PBE run on ordered Sc0.5In0.5N [P3m1] (remark: doubtful) finished: hole eff. mass (directional harmonic avg.) = 0.571 m₀
LDA run on K2Te [Fm-3m], +2% biaxial strain in the (001) plane, other dimensions held (remark: doubtful) finished: hole eff. mass (directional harmonic avg.) = 2.285 m₀
PBEsol run on antifluorite Li2Se [Fm-3m] finished: hole eff. mass (directional harmonic avg.) = 0.557 m₀, frequency of the highest optical mode at Γ in the computed cell = 461.3 cm-1
optB88-vdW run on InAlP2 [P-4m2], on the lattice of GaAlP2 finished: hole eff. mass (directional harmonic avg.) = 0.282 m₀
MS2 run on ceria (CeO2) [Fm-3m], +0.75% biaxial strain in the (001) plane (remark: doubtful) finished: hole eff. mass (directional harmonic avg.) = 1.425 m₀
revPBE run on rock-salt BaS [Fm-3m] finished: hole eff. mass (directional harmonic avg.) = 0.604 m₀
PBEsol run on Mg3ZnO4 [Pm-3m] (remark: doubtful) finished: hole eff. mass (directional harmonic avg.) = 0.939 m₀
GLLB-SC run on wurtzite ZnSe finished: hole eff. mass (directional harmonic avg.) = 0.301 m₀ [experimental value: ZnSe (zincblende, F-43m): hole mass 0.6 m_e]
r²SCAN run on CaCN2 [R-3m] finished: hole eff. mass (directional harmonic avg.) = 0.871 m₀
optB86b-vdW run on ZnTe [F-43m], -2.4% biaxial strain in the (001) plane finished: hole eff. mass (directional harmonic avg.) = 0.178 m₀, elastic strain energy = 6.674 meV per atom, avg. in-plane stress (+ = tension) = -1.595 GPa [experimental value: unstrained ZnTe (F-43m): hole mass 0.65 m_e (298 K)]
PBE run on Al3PAs2 [I-4m2] finished: hole eff. mass (directional harmonic avg.) = 0.267 m₀
r²SCAN run on rhombohedral BaTiO3 [R3m], -3% uniaxial strain along [0001] finished: hole eff. mass (directional harmonic avg.) = 1.198 m₀
LDA run on YScGa2N4 [P4mm], on the lattice of YScIn2N4 finished: hole eff. mass (directional harmonic avg.) = 0.292 m₀
LDA run on InAlN2 [R-3m], +1.12% shear strain between [1-100] and [0001] (remark: doubtful) finished: hole eff. mass (directional harmonic avg.) = 0.664 m₀
r²SCAN run on HfSiC2 [P3m1], -1.6% uniaxial strain along [1-100] finished: hole eff. mass (directional harmonic avg.) = 0.663 m₀
LDA run on LaScO3 [P-6m2] finished: hole eff. mass (directional harmonic avg.) = 1.458 m₀, G_VRH = 40.13 GPa, Young's modulus E in the Hill approximation = 108.7 GPa, elastic stiffness coefficient c11 = 164.1 GPa, elastic stiffness coefficient c12 = 111.4 GPa